First-principles data

SiB3 (space group Imma), C on Si's site, site 8i at 0.23 0.25 0.56 / r²SCAN with HSE06 band edges / emission width at 300 K (hole capture at charge -1) 0.37 eV
Y3LuO6 (space group No. 5), V_Y, Wyckoff position 4c at (0.0, 0.28, 0.25) / r²SCAN with HSE06 band edges / emission width at 300 K (electron capture at charge -2) 0.62 eV
Ga2BaSe4 (space group No. 66), vanadium substituting for Ga / r²SCAN+rVV10 with HSE06 band edges / emission width at 300 K (electron capture at charge +1) 0.33 eV
scheelite-type WSrO4, Cl_O / r²SCAN with HSE06 band edges / emission width at 300 K (hole capture at charge 0) 0.63 eV
ZrY2CaO6 (space group No. 146), Mg_Y, 3a position with (x, y, z) = (0, 0, 0.22) / r²SCAN with HSE06 band edges / emission width at 300 K (electron capture at charge 0) 0.69 eV
TaBa3NaO6 (space group No. 167), Na_Ba / r²SCAN with HSE06 band edges / emission width at 300 K (electron capture at charge 0) 0.65 eV
In2Ba4Te2Se5 (space group No. 127), Te_Se, on the crystallographic 8k site with (x, y, z) = (0.34, 0.84, 0.2) / r²SCAN+rVV10 with HSE06 band edges (remark: further charges may be stable) / emission width at 300 K (electron capture at charge +1) 0.37 eV
Al7BN8 (space group Cm), Ta on Al's site, site 4b at 0.34 0.24 0.17 / HSE06 hybrid DFT / emission width at 300 K (hole capture at charge +1) 0.68 eV
CaH2P2O7 (space group No. 15), N_O, 4e (0, 0.53, 0.25) / r²SCAN with HSE06 band edges / emission width at 300 K (electron capture at charge 0) 1.03 eV
SiSeS (space group No. 14), P_Si / r²SCAN+rVV10 with HSE06 band edges / emission width at 300 K (hole capture at charge 0) 0.52 eV
wollastonite (CaSiO3) (space group No. 2), C_O, atomic position 2i: 0.27, 0.32, 0.28 / r²SCAN with HSE06 band edges / emission width at 300 K (hole capture at charge -1) 0.74 eV
Sb16Se21S3 (space group No. 2), V_Se, atomic position 2i: 0.39, 0.7, 0.71 / r²SCAN+rVV10 with HSE06 band edges (remark: further charges may be stable) / emission width at 300 K (electron capture at charge +1) 0.39 eV